Calculated properties

At the r2SCAN level, Hf2VGe2 [P4/mbm] shows a density of electronic states at ε_F of 0.48 per eV per atom. According to r2SCAN, Y5Mg4Cu [P4/mmm] has a density of electronic states at ε_F of 0.75 per eV per atom.